α-arsenic selenide, substitutional indium on the arsenic site, 4e Wyckoff site, 3 Se neighbours, mean distance 2.42 Å | r2SCAN+rVV10 with HSE06 band edges (remark: a charge may not be stable; a lower state may be missing) | (1-/2-) defect level above the top of the valence band: 1.80 eV | (1-/2-) defect level below the bottom of the conduction band: 0.20 eV
Si [Fd-3m], Sb on Si's site at the perfect 60° dislocation, Burgers vector 1/2⟨110⟩, line along ⟨110⟩, glide plane (111), core structure: glide set, with a 5/7 ring and its core atoms paired along the line, one defect per 15.4 Å of line | r2SCAN | dNN(Sb) at the dislocation core, q = +1: 2.59 Å | Löwdin atomic charge of Sb at the dislocation core (defect charge state +1): 0.28 e | separation between the most favourable binding site and the centre of the dislocation core in charge state +1: 3.7 Å | excess Voronoi volume of its most stable site in the clean dislocation core, for charge state +1: 13.2 %
surface-fluorinated β-Ga₂O₃(010), 11.6 F nm⁻², ligand transfer F* + HCOOH → HCOO* + HF, which hands HCOO to a top Ga atom (originally bonded to 3 F and 2 O), 1.37 nm² supercell | rev-vdW-DF2//r2SCAN+rVV10 (remark: r2SCAN+rVV10 missed its lab check on barriers; a lower path may exist; the barrier may be largely the molecule's release from another site; the saddle may be that of another motion; the surface is metastable, as it has a lower form) | intrinsic barrier from the adsorbed state: 1.08 eV | TS energy relative to separated reactants: -0.33 eV | transition-state energy relative to the adsorbed products: 1.00 eV
4H-SiC [P63mc], As on Si's site next to interstitial N, 4H polytype, charge +1, spin 1/2, on the quasi-cubic site of Si, about C1 symmetry, nucleus: C with 3 Si at 1.87 to 1.92 Å and 1 As at 1.89 Å, 2.84 Å from the atom with the most spin | HSE06 | A_iso(¹³C): 13.4 MHz | dipolar part of the ¹³C hyperfine interaction, (A∥ − A_iso)/2: 3.00 MHz | net spin within the atom's Voronoi cell: 0.026 electrons | local s-channel spin population (PAW-sphere projection): 0.002 electrons | integrated p spin density inside the atomic PAW sphere: 0.014 electrons
single vanadium adatom on a suspended hexagonal SiO₂ bilayer without defects | r2SCAN+rVV10 (remark: this method missed its lab check) | E_bind at the most favourable binding site, free-atom reference, positive when bound: 0.34 eV | ΔETS for atom permeation, referenced to the gas-phase atom: 0.09 eV | energy relative to bulk V at its deepest site: 4.57 eV | transition-state energy for passing through the sheet, relative to bulk V: 5.00 eV
orthorhombic Ni₅Al₃ intermetallic [Cmmm], in the setting with a < b | r2SCAN (remark: not checked against measurements) | spin-summed Fermi surface area: 24.3 Å⁻² | vF (Fermi-surface average): 4.28 ×10⁵ m/s | Fermi-level DOS per atom: 0.472 states/(eV atom)
O₂ on an a-Si₃N₄ slab with 4.3 NH₂ and 4.3 NH per nm², associative (non-dissociative) adsorption at 0.86 nm⁻² | r2SCAN+rVV10 (remark: not checked against measurements; one small patch, and a learned potential made the glass; the surface is metastable, as it has a lower form; at best metastable, as a reacted form is lower in r2SCAN+rVV10) | binding energy to the surface (negative if bound): -0.18 eV
NH adsorbed on bare CoSi2(111), ending in a Si-Co-Si trilayer, coverage 0.91 per nm², intact | RPBE (remark: not checked against measurements; a bond of the surface opens) | binding energy to the surface (negative if bound): -4.23 eV
oxygen vacancy (V_O) in amorphous indium gallium zinc oxide with In:Ga:Zn = 3:1:1, N = 168 atoms, sample 7, EF − E_CBM = 0, with respect to ½O₂ | HSE06 (relaxed in HSE06) (remark: a learned potential made the glass; not checked against measurements; corrected for the glass's own relaxation) | formation energy of the most stable site plus percolation barrier for migration, charge +2: 2.49 eV
slab model of the antipolar orthorhombic Pbca Hf₀.₅Zr₀.₅O₂ (210) surface (free-standing, 7 cation layers), indices based on a 10.0 × 5.2 × 5.1 Å unit cell, layered Hf/Zr ordering, bare surfaces | r2SCAN on r2SCAN+rVV10 geometries (remark: not checked against measurements) | surface energy γ (mean of both faces): 1.78 J/m^2 | energy with respect to the bulk monoclinic (P21/c) phase: 624.0 meV per cation | ΔE_bulk of the parent phase relative to the m-phase (P21/c): 41.3 meV per cation | absolute difference in E_vac between the top and bottom surfaces: 0.25 eV
single Rh atom adsorbed on a two-monolayer pseudomorphic Rh film on Ir(111) | RPBE (remark: the same calculation in r2SCAN+rVV10 missed its lab check on metal adatoms; functionals disagree on its spin; the added element's arrangement is assumed) | ΔE_ads from the free atom (negative = exothermic): -3.788 eV
gaseous GeH2(OMe), name: dihydrido(methoxo)germanium | ωB97X-D3(BJ) | minimum Ge–H distance between central atom and ligand: 1.543 Å | maximum centre-to-ligand Ge–H distance: 1.554 Å | interatomic distance d(Ge-O): 1.780 Å | bond angle ∠(H–Ge–H): 112 ° | smallest H–Ge–O bond angle: 104 ° | maximum bond angle θ(H-Ge-O): 107 °
β-Ga2O3 (C2/m) with Sn on 4.17% of the Ga sites (1.6×10²¹ cm⁻³), periodic array of neutral dopants, site beside 6 O, at the undoped r2SCAN lattice, site symmetry m, no spin-orbit coupling | LAK on r2SCAN geometries (remark: not checked against measurements) | root-mean-square matrix element for electron scattering by dopants, multiplied by the cell volume, at wavevector transfer 0.67 Å⁻¹ and 1.21 eV from the band edge: 69 eV Å³
Σ99 (771)[1-10] symmetric tilt grain boundary in diamond-cubic C | HSE06 (remark: not checked against measurements; a lower structure may exist; the work of separation may be too high; may not be converged) | ideal work of separation: 8.49 J/m^2
gas-phase dissociative ionization e⁻ + Ru(EtCp)Et → Ru(EtCp) + C2H5⁺ + 2 e⁻ | PBE0-D3(BJ)//ωB97X-D3(BJ) (remark: not checked against measurements) | 0 K thermochemical threshold energy: 11.26 eV
alpha-quartz silica, iridium interstitial defect, ground-state configuration in each charge state | r2SCAN (remark: not checked against measurements) | (2+/1+) defect level above the top of the valence band: 1.67 eV | pressure coefficient of the (+2/+1) charge transition level with respect to the valence band edge: 54 meV/GPa | d(EC − ET)/dp, +2/+1 level: 39 meV/GPa
wurtzite aluminum nitride, complex of substitutional magnesium on the aluminum site and substitutional oxygen on the nitrogen site, ground-state configuration in each charge state | HSE06 (remark: not checked against measurements) | lowest principal elastic dipole moment at charge +1 and EF = Ev (positive sign: defect expands the lattice): 3.8 eV | intermediate principal component of the defect elastic dipole in charge state +1, Fermi energy at the valence-band maximum, positive for a defect that expands the host: 4.0 eV | largest principal value of the elastic dipole tensor in charge state +1 with the Fermi level at the VBM (positive for lattice expansion): 7.2 eV
Y-doped wurtzite Ga₀.₇₅Sc₀.₂₅N with Y on 12.5% of cation sites, stress-free, single Ga₃₀Sc₁₂Y₆N₄₈ special quasirandom structure, collective polarization reversal through the hexagonal-BN-like intermediate | r2SCAN | spontaneous polarization Ps (half the switched charge along c): 107.3 μC/cm²
CO adsorbate on RuAl(100), Al-terminated | detailed balance with unit sticking on rev-vdW-DF2 (remark: this method missed its lab check on binding energies) | log10 k_des (s⁻¹) at 200 °C: 6.7 | log10 k_des (s⁻¹) at 300 °C: 8.2 | log10 k_des (s⁻¹) at 400 °C: 9.2
the gas-phase abstraction WCl6 + H → WCl5 + HCl | transition-state theory with Eckart tunneling on r2SCAN-D4//ωB97X-D3(BJ) (remark: not checked against measurements; a lower saddle may exist; strong spin-orbit coupling is left out) | base-10 logarithm of the limiting high-pressure rate constant k∞ in cm³ molecule⁻¹ s⁻¹ at 100 °C: -8.7 | base-10 logarithm of the limiting high-pressure rate constant k∞ in cm³ molecule⁻¹ s⁻¹ at 200 °C: -8.8 | base-10 logarithm of the limiting high-pressure rate constant k∞ in cm³ molecule⁻¹ s⁻¹ at 300 °C: -8.8 | base-10 logarithm of the limiting high-pressure rate constant k∞ in cm³ molecule⁻¹ s⁻¹ at 400 °C: -8.8
PdSi [Pnma], 0.2 at.% excess Si | RPBE + transition-state theory with r2SCAN vibrations (remark: the same calculation in r2SCAN missed its lab check on diffusion in compounds; a lower path may exist) | diffusion activation energy Q of Pd along [010] for net transport, not tracer diffusion, at 300 °C: 1.21 eV | log10 of the mass-transport (non-tracer) diffusion coefficient of Pd along the b axis in cm²/s at 100 °C: -21.9 | log10 of the mass-transport (non-tracer) diffusion coefficient of Pd along the b axis in cm²/s at 300 °C: -16.5 | log10 of the mass-transport (non-tracer) diffusion coefficient of Pd along the b axis in cm²/s at 400 °C: -14.9
wurtzite gallium nitride, substitutional lithium on the gallium site, total magnetic moment 1 μB for q = -1 and 0 μB for q = -2 | r2SCAN (remark: from an extrapolated curve; such values missed their lab check) | Franck–Condon relaxation energy in charge state -1 after a vertical transition from charge state -2: 0.29 eV | Huang–Rhys factor on the q = -1 potential energy surface, starting from the q = -2 structure: 6.4
tetragonal rutile tin dioxide, complex of substitutional gallium on the tin site and a hydrogen interstitial defect, ground-state configuration in each charge state | HSE06 (remark: the supercell may bias an open shell's anisotropy; not checked against measurements) | lowest principal elastic dipole moment at charge +1 and EF = Ev (positive sign: defect expands the lattice): -3.7 eV | intermediate principal component of the defect elastic dipole in charge state +1, Fermi energy at the valence-band maximum, positive for a defect that expands the host: -1.8 eV | largest principal value of the elastic dipole tensor in charge state +1 with the Fermi level at the VBM (positive for lattice expansion): 1.1 eV
the reaction Mo(HCl)NCl3* → MoNCl3* + HCl* on Mo/N-terminated β-Mo2N(001) | rev-vdW-DF2 (remark: this method missed its lab check; only an estimate, as no saddle converged) | activation energy (Ea) relative to the adsorbed reactant state: 0.19 eV
AlBrI₃* → AlI₃* + Br* on the Al-terminated Al₃Ta(110) surface | rev-vdW-DF2 | stretched Al-Br bond length in the TS geometry (bond breaking): 3.52 Å | magnitude of the imaginary vibrational wavenumber at the saddle point, slab kept rigid: 13 cm-1 | Bader charge on the adsorbate in the transition state (net): -1.62 e | ZPVE correction to the forward barrier height: 0.00 eV
outward diffusion of F at the Al-terminated γ-TiAl(110) surface, indices of the four-atom cell, 1.5 F atoms/nm², from its most stable site up to 2.15 Å deep to that on the surface | BEEF-vdW + harmonic transition-state theory on rescaled rev-vdW-DF2 geometries and vibrations (remark: not checked against measurements) | decimal logarithm of the rate constant k in reciprocal seconds at 200 °C: 8.3 | decimal logarithm of the rate constant k in reciprocal seconds at 300 °C: 9.1 | decimal logarithm of the rate constant k in reciprocal seconds at 400 °C: 9.7
STHs (O-O peroxide defect, q = +2) in a-Ga-Zn-O (Ga/Zn = 2/1), on atoms within a few Å of an O site at the VBM, initially bonded to Ga (1.86 Å), Zn (1.88 Å) and Zn (2.00 Å) | HSE06 (remark: a learned potential made the glass; not checked against measurements, and a related check on crystals missed; a single hole may be bound too weakly; one site in one model; includes a lasting rearrangement of the glass; a lower form of another sort isn't counted) | effective Hubbard correlation energy U of the defect: -0.18 eV
aqueous cleavage of the Si-O bond of Si(CH2Cl)(OH)2-OSiH3 (a cluster model of a low-k film or a silane's monolayer) by water (helped by H3PO4), microsolvated by 3 extra waters, 1 mol/L etchant, associative route | B3LYP-D4/C-PCM (remark: this method missed its lab check) | Gibbs free energy increase at 25 °C between the two points that define the ωB97M-V barrier: 92.4 kJ mol⁻¹
a single Re adatom on monolayer WSe2, unreacted with the surface | PBEsol (remark: the same calculation in r2SCAN+rVV10 missed its lab check; rests on an intact structure that is metastable against reacting with the surface) | Eb = E_slab + E_atom − E_slab+atom: 1.51 eV
amorphous Ga-Zn mixed oxide with a molar Ga-to-Zn ratio of 5:1, Ga atom (bonded to 4 O; 3.32 Å from the defect) at an O vacancy (charge 0; the missing O was bonded to 2 Ga and 2 Zn; nearest metals Ga at 1.5 Å, Ga at 1.7 Å, Zn at 2.5 Å, Zn at 2.6 Å and Ga at 3.3 Å) | HSE06 on r2SCAN geometries (remark: such values missed their lab check; a learned potential made the glass) | ⁷¹Ga C_Q: 20.1 MHz
amorphous In-Ga-Zn oxide (In:Ga:Zn = 1:3:2), Ga atom (bonded to 5 O; to 4 O without the defect; 3.33 Å from the defect) at an O vacancy holding two H (charge 0; as two H on metals; the missing O was bonded to 1 Ga and 3 Zn; nearest metals Ga at 1.8 Å, Zn at 2.0 Å, Zn at 2.2 Å, Zn at 2.2 Å and Ga at 3.0 Å) | HSE06 on r2SCAN geometries (remark: such values missed their lab check; a learned potential made the glass) | ⁷¹Ga C_Q: 6.0 MHz
hafnium lead carbide MAX phase, DFT-r2SCAN optimised crystal structure | HSE06 | ballistic conductance per unit area across the (0001) plane: 0.263 ×10¹⁵ S/m² | ballistic conductance per unit area across the (101̄0) plane: 0.663 ×10¹⁵ S/m² | ballistic conductance per unit area across the (112̄0) plane: 0.667 ×10¹⁵ S/m² | ballistic conductance per unit area across the (101̄1) plane: 0.657 ×10¹⁵ S/m²